Calculated properties

- Al₅As₃S₃ in Cm, monoclinic: evGW0 calculated band gap 3.05 eV
- ScY₃O₆ in R3̄, rhombohedral: DD-RSH-CAM with spin-orbit coupling calculated excess of the least direct gap over the band gap by DD-RSH-CAM 0.00 eV
- Mo₂Ra₃O₉ in R3̄c, rhombohedral: r2SCAN net magnetic moment 0.00 μB/atom
- gamma-MgH₂ in Pbcn, orthorhombic: HSE06 calculated least direct gap 4.88 eV
- TiMnCa₂O₆ in P2₁/c, monoclinic: r2SCAN+U free path beyond which half of the heat is carried at 300 K by the Boltzmann equation in r2SCAN+U 30.1 nm, share of the heat-carrying phonons' scattering that is by four-phonon collisions at 300 K by the Boltzmann equation in r2SCAN+U 7.3 %
- CsSb₂F₇ in C2/c, monoclinic: an optimally tuned hybrid (PBE-based, with a spin-orbit correction) calculated excess of the least direct gap over the band gap, by the optimally tuned hybrid 0.05 eV
- Ni₂LaCa₃ in C2/m, monoclinic: r2SCAN formation energy -0.11 eV/atom
- AgCu₄Tm in F4̄3m, cubic: r2SCAN (remark: 4f moments left out) net magnetic moment 0.00 μB/atom
- SnSc₃N in Pm3̄m, cubic: r2SCAN volume 17.6 Å³/atom
- WMn₂Ca₃O₉ in P2₁/c, monoclinic: r2SCAN+U with the gap of HSE06, with independent particles film's extinction coefficient k at 365 nm 0.44, film's refractive index n at 365 nm 2.10
- chalcopyrite InLiTe₂: r2SCAN calculated Kane energy of the transition across the least direct gap 2.72 eV
- InCuTe₂ in I4̄2d, tetragonal: r2SCAN shear modulus 22 GPa, Young's modulus 57 GPa; vs expt.: Young's modulus 64 GPa (chalcopyrite, ultrasound)
- Heusler Pd2MnGe in Fm-3m: r2SCAN shear modulus 24 GPa, Young's modulus 68 GPa
- ScLiO₂ in R3̄m, rhombohedral, carriers: electrons: full matrix elements in PBEsol, on HSE06's bands electron mobility from full matrix elements 46 cm²/(V s)
- CuCo₂P₂O₈ in P2₁/c, monoclinic, temperature: 300: Boltzmann equation in PET-OMat, on a structure that the potential relaxed and DFT didn't (remark: without scattering by spins) mean lattice thermal conductivity at 300 K by the Boltzmann equation in a learned potential 2.03 W/(m K), lattice thermal conductivity in its best direction at 300 K by the Boltzmann equation in a learned potential 2.76 W/(m K), lattice thermal conductivity in its worst direction at 300 K by the Boltzmann equation in a learned potential 1.55 W/(m K), ratio of the best direction's lattice thermal conductivity to the worst's at 300 K by the Boltzmann equation in a learned potential 1.78, mean lattice thermal conductivity with one isotope of each element at 300 K by the Boltzmann equation in a learned potential 2.04 W/(m K), lattice thermal conductivity along a at 300 K by the Boltzmann equation in a learned potential 1.95 W/(m K)
- NiTa₂S₄ in P3̄m1, trigonal: r2SCAN+rVV10 net magnetic moment 0.00 μB/atom
- (1 1 0) SnLa₃O surface in Pm3̄m, cubic: r2SCAN+rVV10 surface energy 1.13 J/m2
- ZnCu₂SiSe₃S in Cm, monoclinic: HSE06 formation energy -0.58 eV/atom
- MgAl2SnAs4 in I-42m: r2SCAN+rVV10 volume 24.9 Å³/atom
- GaZnCuSe₃ in Cm, monoclinic: r2SCAN formation energy -0.65 eV/atom
- (2 1 1) zinc-blende GeSi surface: r2SCAN surface energy 1.40 J/m2
- BaIn2As2 in P2/m: r2SCAN density 5.71 g/cm³, energy above competing phases -21 meV/atom, cohesive energy 3.32 eV/atom
- Ca₄GeN₄ in P2₁/c, monoclinic: r2SCAN net magnetic moment 0.00 μB/atom
- Ta6C3N in R3: r2SCAN density 14.91 g/cm³, energy above competing phases 75 meV/atom, cohesive energy 8.25 eV/atom, states at Fermi level 0.45 per eV per atom